Calculated properties

Crystal, Symmetry, Functional, Modulus of rigidity [GPa], E-modulus [GPa], Poisson's ratio (μ), Volumetric mass density [g/cc], B [GPa], Universal elastic anisotropy (AU)
Ba2Pd2Sr, #127, r2SCAN, 15.2, 38.9, 0.28, 5.75, 29.9, 0.33
BaC2NiO6, #148, r²SCAN+U, 29.6, 79.6, 0.35, 4.27, 75.8, 3.6
BaHfN4W, #11, r2SCAN, 21.2, 58.4, 0.37, 7.81, 73.2, 19
BaSr3Sb2O, I4mm, r²SCAN+rVV10, 27.6, 68.0, 0.23, 4.96, 41.6, 0.26
ThPt2Si2, P4/nmm, r2SCAN, 72.4, 192, 0.32, 12.6, 180, 0.48
GeO5Sc2, #15, r2SCAN, 58.0, 151, 0.30, 4.04, 125, 0.51
FeIr2Rh5, #139, r2SCAN, 160, 402, 0.26, 14.4, 279, 0.31
AsBaMn2P, #107, r2SCAN, 32.8, 81.3, 0.24, 5.25, 52.2, 0.37
ZnGeO3, Pnma, r2SCAN, 117, 302, 0.28, 6.67, 232, 0.04
Sc2Ti4Al3N3, C2/c, r2SCAN, 109, 260, 0.20, 4.00, 144, 0.08
GaIn2Sr8, #12, r2SCAN, 13.9, 33.8, 0.22, 3.75, 19.5, 0.58
Sr3IrGa3, C2/m, r2SCAN, 13.1, 35.5, 0.35, 5.81, 36.5, 6.8